According to PBEsol, orthorhombic InMnO3 (Pnma) has a volume of 10.6 Å³ per atom.
At the r²SCAN level, trigonal ordered In0.5Ga0.5As (P3m1) (+1.6% biaxial (0001) strain at constant perpendicular cell length) shows a mean distance to the nearest neighbour of 2.540 Å, a shortest distance from In to its first shell of neighbours of 2.616 Å and a longest distance from In to its first shell of neighbours of 2.664 Å.
At the PBEsol level, orthorhombic As3BBiIn3 (Amm2) shows a formation energy of 0.20 eV per atom.
According to r²SCAN, hexagonal NZr (P6_3/mmc) (uniaxially strained by -0.5% along [0001]) has a density of states within about 0.2 eV of the Fermi level of 0.310 states/eV per atom, a mean Fermi velocity of 4.820 10⁵ m/s, an energy relative to the unstrained cell of 0.472 meV/atom and a uniaxial stress, positive in tension of -2.439 GPa.